Calculated properties

Task: estimate the r²SCAN result for Zn interstitial at the Sb-core 30° Shockley partial dislocation in AlSb (space group F-43m, #216) (Burgers vector 1/6⟨112⟩, line along ⟨110⟩, glide plane (111), core structure: glide set, with its core atoms paired along the line, one defect per 17.5 Å of line).
Answer: nearest-neighbor distance of Zn at the dislocation core, charge state 0 2.52 Å, net atomic charge of Zn at the dislocation core from Löwdin population analysis, charge state 0 1.08 e, distance from the dislocation core center to the most stable site, q = 0 1.2 Å and Voronoi excess volume, before segregation, of its most favourable core site at charge 0 3.1 %